First-principles data

β-Si3N4(0001) with 6.0 F and 6.0 NH per nm², etch step (*N)2(*NH)SiF + HF(g) + NH3(g) → (*N)2SiF2···*NH2 + NH3(g) (HF adding across the Si-N back bond (to *NH), with NH3 as the proton's relay), 1.50 nm² cell
functional: r2SCAN+rVV10
remark: this method missed its lab check on barriers
energy barrier from the adsorbed reactants to the transition state: 1.16 eV
transition-state energy minus the sum of the isolated reactant energies: -0.13 eV
reverse barrier from the adsorbed products: 0.24 eV
overall barrier height (greatest energy of any state above any preceding one, desorption steps included): 1.43 eV

bare Ta(110), C atom (in CH3O; bonded to 3 H and O) of reacted MeOH (split into CH3O (on Ta) and H (on Ta)), coverage 0.81 per nm²
functional: RPBE ΔSCF on r2SCAN+rVV10 geometries
remark: other products may be lower
C 1s BE (vs. E_F, one-point calibration to experiment): 286.26 eV